Calculated properties

With HSEsol, we obtain for a neutral Pd vacancy defect in half-Heusler HoPdBi (supercell of 24 atoms) a density of states within about 0.4 eV of the Fermi level of 0.587 states/eV per atom, a spin polarisation near the Fermi level of -66.94 %, a net spin moment of the cell of 30.6 μB and a largest spin moment on one atom of 4.041 μB.